Simulation summary

1. clean β-Si₃N₄(0001) slab, Cl atom (bonded to Si of the surface) of reacted HCl (split into Cl (on Si) and H (on N)), at a coverage of 0.67/nm²: PBEsol ΔSCF on r2SCAN+rVV10 geometries (remark: not checked against measurements; the surface is metastable, as it has a lower form; other products may be lower) chemical shift ΔEb of the chlorine 2p3/2 binding energy relative to chlorine bonded to hydrogen in HCl vapour -2.43 eV
2. bare RuAl(110), Cl atom (bonded to Mo, and to Al and 2 Ru of the surface) of intact adsorbed MoO2Cl2, coverage 1.00 per nm²: r2SCAN ΔSCF on r2SCAN+rVV10 geometries (remark: not checked against measurements; partly dissociated, with a bond stretched by over 18%; at best metastable, as a reacted form is lower) Cl 2p3/2 core-level shift (CLS) from Cl bound to Mo in gas-phase MoO₂Cl₂ after conversion to the vacuum scale by adding the adsorbate-free surface's work function -2.60 eV, initial-state Cl 2p3/2 chemical shift referenced to Mo-bonded Cl in the free MoO₂Cl₂ molecule, after adding the surface's pre-adsorption work function 0.26 eV, final-state contribution to the Cl 2p3/2 core-level shift relative to Cl bonded to Mo in gas-phase MoO₂Cl₂, with the work function of the adsorbate-free surface added -2.86 eV
3. unpassivated silicon (100) in the p(2×2) tilted-dimer structure, Cl atom (bonded to In) of intact adsorbed InCl3, at a coverage of 0.85/nm²: r2SCAN ΔSCF on r2SCAN+rVV10 geometries (remark: not checked against measurements; partly dissociated, with a bond stretched by over 18%; at best metastable, as a reacted form is lower; a charge-transfer final state, so the main line may lie higher) chemical shift ΔEb of the chlorine 2p3/2 binding energy relative to chlorine bonded to indium in InCl₃ vapour -3.03 eV, Cl 2p3/2 final-state shift (screening part only) vs. In-bonded Cl in InCl₃(g) -1.88 eV
4. bare Rh(111), Cl atom (in Cl5W; bonded to W, and to Rh of the surface; one of 3 alike) of reacted WCl6 (split into Cl5W (on Rh) and Cl (on Rh)), coverage 1.01 per nm²: PBEsol ΔSCF on r2SCAN+rVV10 geometries (remark: not checked against measurements; other products may be lower) Cl 2p3/2 core-level shift (CLS) from Cl bound to W in gas-phase WCl₆ after conversion to the vacuum scale by adding the adsorbate-free surface's work function -1.75 eV